{"compound": "ringwoodite (magnesium orthosilicate)", "method": "r²SCAN0", "calculated minimum vertical gap between the valence and conduction bands [eV]": 8.54, "crystallographic density D_x [g/cc]": 3.63, "decomposition energy (negative if stable) [meV/atom]": 52, "experimental value": "density 3.559 g/cm³ (ringwoodite (γ), single crystal); Mg2SiO4 (forsterite, Pnma): band gap 8.8 eV (298 K, approximate value)"}
{"compound": "Bi2MoO5Cl2", "space_group": "P2/c", "method": "r²SCAN+rVV10", "net spin moment [μB/atom]": 0.00}
{"compound": "thallium metaborate", "space_group": "P4_1, No. 76", "method": "r²SCAN+rVV10", "net spin moment [μB/atom]": 0.00}
{"compound": "CuBe3AlO5(11-20) surface", "space_group": "R3m, No. 160", "method": "DFT (r2SCAN)", "surface formation energy [J/m²]": 1.51}
{"compound": "MgW5O16", "space_group": "Pc, No. 7", "system": "element: O", "method": "r²SCAN+U", "surface oxygen vacancy formation energy [eV]": 3.87}
{"compound": "Pt11Ge6(0 3 1) surface", "space_group": "C222, No. 21", "method": "DFT (r2SCAN)", "surface formation energy [J/m²]": 1.07}
{"compound": "Zn18InZr20N40", "space_group": "P1", "method": "DFT (r2SCAN)", "modulus of rigidity (G) [GPa]": 82, "modulus of elasticity [GPa]": 215}
{"compound": "Pb2MoTe2F26", "space_group": "P-1, No. 2", "method": "r²SCAN+rVV10", "average volume per atom [Å3/atom]": 15.9}
{"compound": "MnGa15As15Te", "space_group": "R3m, No. 160", "method": "hybrid DFT (HSE06)", "calculated energy gap [eV]": 1.25}
{"compound": "KHf2SbS6(0001) surface", "space_group": "P-31m, No. 162", "method": "DFT (r2SCAN)", "surface formation energy [J/m²]": 0.17}
{"compound": "MgBeS2", "space_group": "I-42d", "method": "DFT (r2SCAN)", "electron effective mass for density of states calculations [m_e]": 0.41, "valence-band DOS effective mass [m_e]": 1.53, "minimum energy separation to the next conduction band for states near the CBM [eV]": 1.13, "minimum directional electron effective mass [m_e]": 0.39, "largest principal value of the conduction-band effective mass tensor [m_e]": 0.49, "magnitude of the exchange splitting of the conduction band edge [eV]": 0.00}
{"compound": "Li3B13N13", "space_group": "Pm, No. 6", "method": "r²SCAN+rVV10", "ΔE_f [eV per atom]": -1.26}
{"compound": "NiVTcO7", "space_group": "R-3, No. 148", "method": "r²SCAN+U+rVV10", "wavenumber of the strongest IR band [cm-1]": 694, "integrated intensity of the strongest infrared band [km/mol per formula unit]": 2981, "ΣI_IR/V (all modes) [km/mol per Å³]": 66.37, "IR intensity ratio I_max/ΣI [%]": 37, "highest Γ-point phonon frequency without LO–TO splitting [cm-1]": 1007}
{"compound": "AgCuSnTe3", "space_group": "P2_1/m, No. 11", "method": "r²SCAN+rVV10", "bulk modulus B [GPa]": 42}
{"compound": "AgCd2AlO4", "space_group": "I-4", "method": "DFT (r2SCAN)", "net spin moment [μB/atom]": 0.00}
{"compound": "Ca3AlN3", "space_group": "P21/c", "method": "r²SCAN+rVV10", "average volume per atom [Å3/atom]": 14.4}
{"compound": "Bi6As10O23", "space_group": "P1, No. 1", "method": "DFT (r2SCAN)", "crystallographic density D_x [g/cc]": 6.21, "decomposition energy (negative if stable) [meV/atom]": 30, "cohesive energy [eV per atom]": 4.04}
{"compound": "PtTlSb", "space_group": "F-43m, No. 216", "method": "r²SCAN+rVV10", "bulk modulus B [GPa]": 99}
{"compound": "Ti2Os", "space_group": "P-3m1", "method": "DFT (r2SCAN)", "modulus of rigidity (G) [GPa]": 97, "modulus of elasticity [GPa]": 250}
{"compound": "Zn4O(BO3)2", "space_group": "F4_132, No. 210", "method": "DFT (r2SCAN)", "average volume per atom [Å3/atom]": 11.0}
{"compound": "Ti3TaN2", "space_group": "Cmcm", "method": "DFT (r2SCAN)", "ΔE_f [eV per atom]": -1.33}
{"compound": "Nb6O(2 0 -1) surface", "space_group": "C2/m, No. 12", "method": "DFT (r2SCAN)", "surface formation energy [J/m²]": 2.33}
{"compound": "PdSnTe", "space_group": "P2_13, No. 198", "method": "DFT (r2SCAN)", "modulus of rigidity (G) [GPa]": 34, "modulus of elasticity [GPa]": 90}
{"compound": "Sr2ThSi4O12", "space_group": "P4/nbm, No. 125", "method": "an optimally tuned hybrid with spin-orbit coupling", "calculated energy gap [eV]": 8.03}